ZnPbSbAs (Cc) by hybrid DFT (HSE06) => theoretical energy gap 0.0 eV
Bi₃Se₂Br (Cmmm) by hybrid DFT (HSE06) => theoretical energy gap 0.0 eV
KAgCO3 (Ibca) by hybrid DFT (HSE06) => theoretical energy gap 3.8 eV
Th₂PdSi₃ (Fmmm) by r²SCAN+rVV10 => theoretical energy gap 0.0 eV
Bi₂MgTe₄ (R-3m) by rev-vdW-DF2 => theoretical energy gap 0.6 eV
SrCaSiO₄ (Pnma) by hybrid DFT (HSE06) => theoretical energy gap 5.7 eV
SrMg17Zn18Se18S18 (P3m1) by r²SCANh => theoretical energy gap 3.1 eV
MgP₄ (P2₁/c) by DD-r²SCANH => theoretical energy gap 1.3 eV
ScMoO4 (Pbcn) by r²SCAN0 => theoretical energy gap 2.6 eV
Al₄₈ZrGe₁₁O₉₆ (C2/m) by hybrid DFT (HSE06) => theoretical energy gap 5.8 eV
ScHBr2 (P63/mmc) by hybrid DFT (HSE06) => theoretical energy gap 3.5 eV
Rb₂Pb₂Se₃ (P2₁/c) by DD-RSH-CAM with spin-orbit coupling => theoretical energy gap 1.8 eV
Tl₂Ti₄O₉ (C2/m) by hybrid DFT (HSE06) => theoretical energy gap 4.0 eV
V₆₄ZnAl₃₁C₃₂ (P-6m2) by DFT (r2SCAN) => theoretical energy gap 0.0 eV
Ba8ZrW16O51(TeO3)7 (Cm) by hybrid DFT (HSE06) => theoretical energy gap 4.1 eV
CdSO₄ (Cmcm) by hybrid DFT (HSE06) => theoretical energy gap 5.0 eV
BaNb₅O₈ (P4/m) by DFT (r2SCAN) => theoretical energy gap 0.0 eV
TlSrPS₄ (Pnma) by hybrid DFT (HSE06) => theoretical energy gap 3.0 eV
CuGa₁₄AlO₂₄ (P1) by DFT (r2SCAN) => theoretical energy gap 1.4 eV
Cd₂Ga₂Se₅ (R3m) by hybrid DFT (HSE06) => theoretical energy gap 0.0 eV
scheelite-type SrMoO₄, start: r²SCAN by GW (G0W0@r²SCAN) => theoretical energy gap 6.2 eV
Mn₃Ru₂Si₃ (P6₃/mcm) by DFT (r2SCAN) => theoretical energy gap 0.0 eV
InBF₄ (Pnma) by DD-RSH-CAM with spin-orbit coupling => theoretical energy gap 7.0 eV
Ca₃SbN (Pm-3m) by an optimally tuned hybrid with spin-orbit coupling => theoretical energy gap 1.0 eV